DFT results

| formula | space group | functional | remark | result |
|---|---|---|---|---|
| Ti₂W₃ | R-3m, rhombohedral | SevenNet-0 (machine-learned potential) | - | E_form -0.3 eV atom⁻¹ |
| Zr₃In₂Al | P4/mmm, tetragonal | DFT (r2SCAN) | - | E_form -0.5 eV atom⁻¹ |
| Ni3O8 | R-3 | SevenNet-l3i5 (machine-learned potential) | not the ground state; without LO-TO splitting | top zone-centre optical mode 1138 cm⁻¹ |
| CsRbGeF₄Br₂ | I-4m2, tetragonal | SevenNet-0 (machine-learned potential) | - | V/N 28 Å^3/atom |